Simulation summary

We ran PBEsol on rescaled r²SCAN geometries on mode I cleavage on (110) in vanadium mononitride (Fm3̄m) (cleaved between atomic layers 1.45 Å apart, each surface terminated by both V and N) (remark: not checked against measurements; a lower magnetic state may have been missed; may be of another magnetic state; in r2SCAN the structure is unstable, or nearly so, even before it's strained) and found that its unrelaxed work of separation (both surfaces combined) is 5.84 J m⁻².
We ran PBEsol on rescaled r²SCAN geometries on cleavage on the (110) plane of TaN (Fm-3m) (cut between atomic planes 1.55 Å apart, with Ta and N outermost on both sides) (remark: not checked against measurements; may be of another magnetic state; in r2SCAN the structure is unstable, or nearly so, even before it's strained; the slab has begun to turn into another phase) and found that its unrelaxed work of separation (both surfaces combined) is 5.41 J m⁻².
When mode I cleavage on (211) in strontia (Fm3̄m) (cleaved between atomic layers 1.05 Å apart, each surface terminated by both Sr and O) is calculated with r2SCAN (remark: not checked against measurements), the unrelaxed work of separation (both surfaces combined) is 5.06 J m⁻², the peak tensile stress in unrelaxed cleavage is 23.1 GPa, the opening displacement at peak traction is 0.87 Å and the rigid W_sep per broken bond is 1.29 eV.